DFT-PBE predicts that the L12 PdFe3 (111) surface (film thickness 6.5 Å) has a computed band gap of 0.00 eV.

DFT-PBE predicts that the rhombohedral ZnCdSeTe (11-20) surface (R3m) (film thickness 8.8 Å) has a computed band gap of 1.46 eV.

DFT (LDA) predicts that NaLiTa2O6 (R3) (remark: doubtful: it includes the strain energy of another functional's geometry) has an enthalpy of formation of -2.94 eV per atom.

DFT (LDA) predicts that the orthorhombic Al3As2Sb (100) surface (Imm2) (film thickness 8.3 Å) (remark: doubtful: the k-points may have missed a band edge, or a crossing of bands) has a conduction band minimum below the vacuum level of 4.40 eV.

DFT-r2SCAN gives trigonal NaK3TeSeO8 (P3m1) a volume per atom of 16.6 Å3/atom.

DFT-PBEsol predicts that Ta substituting for W in hP12-WB2 (P63/mmc) (6.25% Ta) has a N(E) within ~0.4 eV of EF of 0.273 states/eV per atom.

DFT-PBEsol predicts that P substituting for C in C (I41/amd) (under -1% of biaxial strain in the (001) plane, 1 in 32) has a lattice constant a of 2.490 angstrom, a c-axis length of 3.657 angstrom, a mean distance between the dopant and its 4 nearest neighbours of 1.700 angstrom and a lattice volume change on a per-atom basis of 2.554 %.

r2SCAN+D3(BJ) gives Br substituting for Se (site 1 of 6) in NbW3S2Se6 (P3m1) (1 in 18) a lattice constant a of 3.299 angstrom, a c-axis length of 25.46 angstrom, a mean distance between the dopant and its 3 nearest neighbours of 2.634 angstrom and a lattice volume change on a per-atom basis of -0.760 %.